Simulation summary

PBE predicts that the (110) orthorhombic PdNiGeSi surface in #25 (4.6 Å film) (remark: doubtful: it includes the strain energy of another functional's geometry) has a surface formation energy of 0.80 J/m^2.